| formula | space group | theory | high-frequency dielectric constant ε∞ | lattice contribution to the permittivity ε_latt | refractive index | Δn | electronic zero-frequency reflectivity R(0) | electronic polarisability [Å³ per formula unit] |
|---|---|---|---|---|---|---|---|---|
| Ga3AsTe2Se | Cm, No. 8 | r2SCAN and r2SCAN+rVV10 | 9.51 | 2.94 | 3.08 | 0.091 | 0.260 | 33.5 |